First-principles data

| compound | symmetry | case | theory | result |
|---|---|---|---|---|
| hexagonal Ni5Y | P6/mmm | - | PBEsol | magnetic moment 0.22 μB per atom |
| NbWSi4 | C2/m | - | PBE | density of states within about 0.2 eV of the Fermi level 0.255 states/eV per atom |
| NaCl-type YSe | - | neutral yttrium vacancy, 32 atoms per supercell | r2SCAN | mean outward shift of the defect site's first shell of neighbours -0.035 Å; largest shift of a host atom 0.035 Å |
| rhombohedral HgSnS2 | R3m | - | rev-vdW-DF2 | formation energy -0.27 eV per atom |